[RPBE] fcc Ir Σ5 (670)/(9-20)[001] ATGB (remark: not checked against measurements): work of separation, W_sep = 3.96 J m⁻²
[r2SCAN] face-centred cubic Rh(111) / F / face-centred cubic Rh(111) stack with F at 7.1 × 10¹⁴ cm⁻², bottom layer named first, in-plane close-packed rows parallel, upper lead aligned with lower lead (remark: this method missed its lab check; an idealized interface): work of separation at the weakest cut = 2.29 J m⁻²
[RPBE] face-centred cubic Cu(111) / S / face-centred cubic Cu(111) stack with S at 3 × 10¹⁴ cm⁻², order bottom → top, close-packed rows parallel, leads in twin relation (remark: the same calculation in r2SCAN missed its lab check; an idealized interface): work of separation at the weakest cut = 1.65 J m⁻²
[r2SCAN] the Σ25 (710)[001] symmetric tilt grain boundary in bcc Mo (remark: not checked against measurements): work of separation, W_sep = 5.18 J m⁻²